Calculated properties

r2SCAN run on Ta at the coincidence interface of Cu(111) with Si-terminated 3C-SiC(111), substituting on the most open Cu site, one solute atom per 0.72 nm², matched at 13:9 surface cells, rotated by 13.9°, SiC strained by -1.4% and -1.4% (remark: not checked against measurements; an idealized interface, with no sites tried inside the SiC) finished: E_seg relative to a substitutional site in bulk Cu (negative if bound) = -0.48 eV
r²SCAN + Boltzmann transport run on vanadium gallium carbide V2GaC [P63/mmc] (remark: this method missed its lab check) finished: electron mean free path λ along a at 295 K, from the ρλ product and the phonon-limited resistivity = 5.67 nm, EMFP at 295 K, ∥ c (ρλ product / phonon-limited resistivity) = 4.53 nm, current-weighted electron mean free path along the a axis at 295 K = 6.21 nm, c-axis electron mean free path at 295 K (current-weighted average) = 5.03 nm
RPBE on rescaled r²SCAN geometries run on zirconium nitride ZrN [Fm-3m], F_i, F2 partial pressure of 1 bar, provided no compound precipitates (remark: not checked against measurements) finished: log₁₀ ceq (dissolved F atoms per host atom, T = 100 °C) = -12.0, log₁₀ ceq (dissolved F atoms per host atom, T = 400 °C) = -8.8, log₁₀ ceq (dissolved F atoms per host atom, T = 800 °C) = -7.3
transition-state theory on r²SCAN+rVV10 run on F adatom on Al(111) (remark: this method missed its lab check on barriers) finished: hopping rate per path in the easiest direction at 25 °C = 3.4e+08 s⁻¹, hopping rate per path in the easiest direction at 100 °C = 2.1e+09 s⁻¹, hopping rate per path in the easiest direction at 250 °C = 1.6e+10 s⁻¹, hopping rate per path in the easiest direction at 400 °C = 5e+10 s⁻¹
scalar-relativistic r²SCAN run on an isolated pair of neutral O and F atoms, lowest electronic state found finished: highest occupied orbital eigenvalue εH at 0.8 Å = -1.84 eV, highest occupied orbital eigenvalue εH at 0.9 Å = -3.23 eV, highest occupied orbital eigenvalue εH at 1 Å = -4.54 eV, highest occupied orbital eigenvalue εH at 1.1 Å = -5.64 eV, highest occupied orbital eigenvalue εH at 1.2 Å = -6.53 eV
a collision-limit estimate on r²SCAN-D4//PBE0-D3(BJ) run on gas-phase reaction [La(SH)3]2 → 2 La(SH)3 (remark: not checked against measurements) finished: upper-limit estimate of log10(k∞ / s⁻¹) at T = 200 °C = -8.2, upper-limit estimate of log10(k∞ / s⁻¹) at T = 300 °C = -3.3, upper-limit estimate of log10(k∞ / s⁻¹) at T = 400 °C = 0.2
r²SCAN+rVV10//rev-vdW-DF2 run on dissociation of adsorbed CCCCHO into adsorbed CCCCO and H on Ru(10-11) (remark: not checked against measurements) finished: ΔrE for separately adsorbed species = 0.11 eV
HISS + transition-state theory with r²SCAN prefactors run on V_O defect in amorphous In-Zn oxide, In/Zn = 2/1, simulation cell of 168 atoms, sample ID 5 (remark: a learned potential made the glass; not checked against measurements; corrected for the glass's own relaxation) finished: log10 of the defect diffusivity in cm²/s, charge +2, 100 °C = -16.4, log10 of the defect diffusivity in cm²/s, charge +2, 200 °C = -13.1, log10 of the defect diffusivity in cm²/s, charge +2, 300 °C = -11.0, log10 of the defect diffusivity in cm²/s, charge +2, 400 °C = -9.4